First-principles data

DFT (LDA) gives ZnAlPSe (space group R3m) a volume of 20.8 Å³/atom. DFT-r2SCAN predicts that KSrBi (space group F4̄3m) (remark: doubtful) has a direction-averaged hole mass mh (harmonic mean) of 2.736 m_e. DFT-PBEsol gives InGa3Al2As6 (space group P3m1) (remark: without LO-TO splitting) a highest-frequency Γ mode without LO–TO splitting of 367 1/cm. DFT-HSE06 gives NbRu₃ (space group Pm3̄m) (using the NbNi₃ cell parameters) a calculated band gap Eg of 0.00 eV. Measurements on unstrained NbRu3 (phase not stated) find a band gap of 0 eV (a metal, no gap). HSEsol predicts that Hf2Mn3Ir (space group R-3m) (-3% biaxial strain in the (11-20) plane) (remark: not the ground state) has a total magnetic moment per atom of 1.37 μ_B/atom. DFT-PBEsol predicts that TaNbAsP (space group Pmm2) (ε_biax = -3% in the (001) plane, all other strains zero) (remark: without LO-TO splitting) has a highest-frequency Γ mode without LO–TO splitting of 416 1/cm. DFT-PBEsol predicts that Cd₂Zn₂S₃Se (space group Pmm2) (remark: without LO-TO splitting) has a highest-frequency Γ mode without LO–TO splitting of 305 1/cm. SevenNet-l3i5 (machine-learned potential) predicts that AgPbTeF (space group P4/nmm) (at 3 GPa) has a volume of 22.1 Å³/atom.